{"formula": "Pb in place of Cu at a Σ5 symmetric tilt grain boundary in FCC Cu (boundary plane (310), tilt axis [001])", "case": "1 Pb/(0.20 nm² GB), tension ⊥ GB, T = 0 K, fixed lateral cell, 40-site bicrystal, min. width 3.6 Å, GB–GB distance 12 Å, ε vs. clean bicrystal length, tension > 0", "xc": "r2SCAN", "normal component of stress at 15.75% extension [GPa]": 10.1, "normal component of stress at 16.5% extension [GPa]": 10.1, "normal component of stress at 18% extension [GPa]": 10.2}
{"formula": "monoclinic HfO2", "sg": "#14", "case": "vacant O site next to an In-for-Hf substitution, charge -2, spin 1/2, on the O site with 3 Hf at a mean 2.08 Å, about C1 symmetry, nucleus: Hf with 7 O at 2.05 to 2.23 Å, 3.42 Å from the atom with the most spin", "xc": "HSE06", "remark": "hardly checked against measurements for such a metal; the orbital term is left out, and may be large; the isotropic part lacks core polarization", "¹⁷⁷Hf A-tensor eigenvalue of smallest magnitude [MHz]": 20.6, "principal component of A(¹⁷⁷Hf) with the second-largest magnitude [MHz]": 22.3, "largest-magnitude principal value of the ¹⁷⁷Hf hyperfine tensor [MHz]": 22.9}
{"formula": "cubic BN", "sg": "#216", "case": "Ge-for-B substitution, defects of charge +1, ignoring scattering from mobile carriers", "xc": "r2SCAN + T-matrix and Boltzmann transport", "remark": "this method missed its lab check on dopants that give free carriers; the defect's scattering is probably a little low", "defect concentration nd that lowers κL by 10% at room temperature [per cm³]": 3.1e+18, "defect concentration nd that lowers κL by 50% at room temperature [per cm³]": 6.6e+19}
{"formula": "otherwise H-terminated Si(001)-(2×1)", "case": "reaction AsH3(g) → AsH2* + H* (dissociative adsorption) at the two atoms of one dimer (bare Si and bare Si), lateral cell area of 2.36 nm²", "xc": "transition-state theory on HSE06-D3(BJ)//r2SCAN+rVV10 with a CCSD(T) cluster correction", "remark": "r2SCAN+rVV10 missed its lab check on barriers", "lg(k/s⁻¹), adsorbed state → TS, at 800 °C": 9.9, "lg(k/s⁻¹), adsorbed state → TS, at 1000 °C": 10.4}
{"formula": "reaction MoCl5* + Si* → MoCl4* + SiCl* on Si-terminated tetragonal MoSi2(112) precovered with 16.9 Si per nm²", "case": "lateral cell area: 1.24 nm²", "xc": "r2SCAN+rVV10//rev-vdW-DF2", "remark": "the same calculation in rev-vdW-DF2 missed its lab check on clean surfaces' barriers; the layer has a lower arrangement that the search missed; the surface itself rearranges; the layer rearranges into a lower form than its reference", "TS energy shift, covered minus clean surface, gas-referenced [eV]": 0.25}
{"formula": "Ca-alloyed SrTiO3 perovskite with 4 Ca on the Sr sublattice per 8 formula units", "case": "single SQS, (001) film under 0% biaxial strain, space group Pm, pseudocubic axes a ≤ b", "xc": "LDA", "remark": "the same calculation in r2SCAN+rVV10 missed its lab check; the perovskite cell's tilts and polarity may come from its cation order; for one orientation of the dopants; the cell is polar, so this may be a frozen ferroelectric's response; r2SCAN+rVV10 missed a lab check of how strain shifts anatase's soft mode; omits the quantum motion that keeps real SrTiO3 non-polar", "frequency of the soft mode polarized along a [1/cm]": 63, "soft-mode wavenumber along b [1/cm]": 37, "soft phonon frequency for polarization along c [1/cm]": 104, "soft-mode fraction of the ionic dielectric constant along a": 0.16, "relative weight of the soft mode in the phonon part of the permittivity (E ∥ b)": 0.72, "relative contribution of the soft mode to the lattice dielectric constant along c": 0.35}
{"formula": "cubic TaC", "sg": "#225", "case": "random distribution of Ru on the Ta sublattice, 24% of Ta sites, equivalent to 12.0 per 100 total lattice sites", "xc": "PBEsol", "DOS at EF [states/(eV atom)]": 0.27}
{"formula": "elementary step cyclo[C(CH2CH3)(O)CHCHCHCH]* → (EtCp)* + O* over Rh(211)", "xc": "RPBE//rev-vdW-DF2", "remark": "not checked against measurements", "reaction energy with each species adsorbed separately [eV]": -1.08}
{"formula": "CaPb", "sg": "P4/mmm", "case": "r2SCAN structure", "xc": "r2SCAN", "remark": "the lattice has imaginary phonons at 295 K in one or more functionals", "(ρ₀λ)_a, constant mean free path [×10⁻¹⁶ Ω m²]": 11.2, "ρ₀λ product along c (constant mean free path approximation) [×10⁻¹⁶ Ω m²]": 39.3, "resistivity times electron mean free path (same λ for all states, from the directional mean of the conductivity) [×10⁻¹⁶ Ω m²]": 14.7}
{"formula": "gas-phase ion-pair formation e⁻ + ScH(vinyl)2 → Sc(vinyl)2⁺ + H⁻ + e⁻", "xc": "ωB97M-V//ωB97X-D3(BJ)", "remark": "not checked against measurements", "0 K thermochemical threshold energy [eV]": 7.98}
{"formula": "imidazole adsorbed on diamond(100)-(2×1), with one H on each dimer atom", "case": "associative (non-dissociative) adsorption at 0.99 nm⁻²", "xc": "rev-vdW-DF2//r2SCAN+rVV10", "remark": "not checked against measurements", "adsorbate binding energy Eb (more negative = stronger binding) [eV]": -0.32}
{"formula": "reactant complex of the gas-phase reaction HfCpCl3 + Si(OCH3)(OSiH3)3 → Hf(OSi(OSiH3)3)Cl3 + cyclo[CH(CH3)CHCHCHCH]", "case": "singlet; second reactant: a molecular model of a methoxy group; surface modeled: silica", "xc": "PW6B95-D3(BJ)//ωB97X-D3(BJ)", "remark": "not checked against measurements", "H_rel (298 K, separated reactants as zero) [kJ/mol]": -82.1}
{"formula": "the gas-phase dissociative ionization e⁻ + SiH3Me → SiH3 + CH3⁺ + 2 e⁻", "xc": "PBE0-D3(BJ)//ωB97X-D3(BJ)", "remark": "not checked against measurements", "0 K thermochemical threshold energy [eV]": 13.62}
{"formula": "amorphous SiO2 with 4.1 OH per nm²", "case": "C atom (in a molecule with no bond to the surface; bonded to 3 H and C) of intact adsorbed HexSH, coverage 0.69 per nm²", "xc": "HSE06 ΔSCF on r2SCAN+rVV10 geometries", "remark": "its lab check passed, but had no case like this; one small patch, and a learned potential made the glass; the surface is metastable, as it has a lower form", "C 1s XPS peak position on a binding-energy scale zeroed at the adsorbate-free surface's vacuum level and calibrated with one measured line [eV]": 289.57}
{"formula": "bare a-InGaZnO4", "case": "C atom (in C6H18N3Si; bonded to 3 H and N; C-N 1.48 Å) of reacted SiH(NMe2)3 (split into C6H18N3Si (on O and Zn) and H (on Ga)), coverage 0.86 × 10¹⁴ cm⁻²", "xc": "HSE06 ΔSCF on r2SCAN+rVV10 geometries", "remark": "not checked against measurements; one small patch, and a learned potential made the glass; other products may be lower", "ΔEB(C 1s) relative to gas-phase 3DMAS (C bound to 3 H and N) [eV]": 0.85}
{"formula": "clean C54-TiSi2(001)", "case": "F atom (bonded to Mo, and to 2 Ti of the surface) of intact adsorbed MoF6, coverage 0.64 × 10¹⁴ cm⁻²", "xc": "r2SCAN+rVV10", "remark": "the thin slab distorts; the surface is metastable, as it has a lower form; partly dissociated, with a bond stretched by over 18%; at best metastable, as a reacted form is lower; a bond of the surface opens", "bond length d(F-Mo) [Å]": 2.13, "closest F–Ti contact distance to the surface [Å]": 2.03, "longest adsorbate–surface F–Ti bond [Å]": 2.09, "perpendicular height above the outermost heavy atom of the adsorbate-free substrate [Å]": -0.2}